| Formula | Symmetry | System | Method | Remark | Result |
|---|---|---|---|---|---|
| Sc₂TaNbO₈ | #82 | -3% biaxial strain in the (001) plane, other dimensions held | GGA-PBEsol | - | hole mass (harmonic mean over directions) 1.483 m_e; energy relative to the unstrained cell 32.26 meV/atom; mean in-plane stress, positive in tension -17.35 GPa |
| Ba₃Al₂TiO₈ | #8 | - | rSCAN | doubtful | hole mass (harmonic mean over directions) 3.147 m_e |
| AlIn₃As₄ | #215 | - | r²SCAN | - | hole mass (harmonic mean over directions) 0.089 m_e |
| KScZr₂O₆ | #25 | at 6 GPa | GGA-PBEsol | doubtful | hole mass (harmonic mean over directions) 2.155 m_e |
| TiSiN2O | Cc | - | PBE+rVV10L | doubtful | hole mass (harmonic mean over directions) 2.204 m_e |
| Ba2SnTiO6 | Amm2 | +1.5% uniaxial strain along [001] | GGA-PBE | doubtful | hole mass (harmonic mean over directions) 1.110 m_e |
| BaSrTi₂O₆ | #225 | +1.5% uniaxial strain along [111] | GGA-PBEsol | doubtful | hole mass (harmonic mean over directions) 1.168 m_e |
| YSc2In3N6 | C2/m | - | revTPSS | doubtful | hole mass (harmonic mean over directions) 0.654 m_e |